Simulation summary

1. A-type Y2O3 [P-3m1], (11-20) surface plane, 9.2 Å film: PBE ionization potential 4.19 eV
2. WMoTe4 [Pmmn], atomically thin sheet, 4 layers: optB88-vdW ionization potential 4.97 eV
3. In4AlP2As3 [C2], (100) surface plane, 18.7 Å film: PBEsol ionization potential 4.45 eV
4. Na3LiAgCl3Br2 [Imm2], (100) surface plane, 7.9 Å film: PBE+D3(BJ) ionization potential 5.49 eV
5. BC8 Si, (001) surface plane, 13.3 Å film, hydrogen-capped: optB86b-vdW ionization potential 4.41 eV
6. Mg2SnO4 [Pbam], (100) surface plane, 10.4 Å film: PBE ionization potential 6.54 eV
7. CdZnSb3I [Cc], (010) surface, 10.0 Å film: LDA ionization potential 4.90 eV
8. GeSb2Se4 [R3m], atomically thin sheet, 1 layer: HSE06 (remark: doubtful) ionization potential 4.99 eV
9. Cd2ZnS2Se [I-4m2], (100) surface plane, 6.1 Å film: HSE06@PBE ionization potential 6.21 eV
10. ScCuS2 [P3m1], (11-20) surface, 9.3 Å film: HSEsol ionization potential 5.58 eV
11. InAl2Sb3 [Imm2], (010) surface plane, 20.2 Å film: HSE06@PBE ionization potential 4.99 eV
12. zinc-blende SnC, (110) surface plane, 8.9 Å film, hydrogen-capped: HSE06@PBE ionization potential 4.95 eV
13. vacancy-ordered double perovskite Rb2TeCl6, (111) surface plane, 18.3 Å film: LDA ionization potential 6.27 eV
14. Sc4AlN5 [Immm], (010) surface, 8.9 Å film: vdW-DF-cx ionization potential 3.59 eV
15. Cu2InAlSe4 [P-3m1], (11-20) surface, 7.9 Å film: LDA ionization potential 5.77 eV
16. NaNO2 [Imm2], (010) surface, 13.6 Å film: LAK ionization potential 6.68 eV
17. InBP2 [P3m1], (11-20) surface plane, 3.6 Å film: LDA ionization potential 5.44 eV
18. GeSb2STe3 [R3m], sheet, 1 layer: rev-vdW-DF2 (remark: doubtful) ionization potential 4.70 eV
19. YAlO3 [R-3c], (11-20) surface, 10.6 Å film: PBEsol ionization potential 6.51 eV
20. matlockite PbFCl [P4/nmm], (100) surface plane, 10.0 Å film: LDA ionization potential 6.50 eV
21. wolframite-type ScTaO4, (010) surface plane, 11.4 Å film: HSEsol ionization potential 8.16 eV
22. PbTiCl6 [R3], sheet, 2 layers: LDA (remark: doubtful: the cells may differ in a second way, such as a distortion that only some of them made, so their differences needn't come from the stated change) ionization potential 7.74 eV
23. NaBeAs [P63/mmc], (11-20) surface, 7.6 Å film: PBE ionization potential 4.42 eV
24. wurtzite AlP [P63mc], (11-20) surface, 3.9 Å film: PBEsol ionization potential 6.01 eV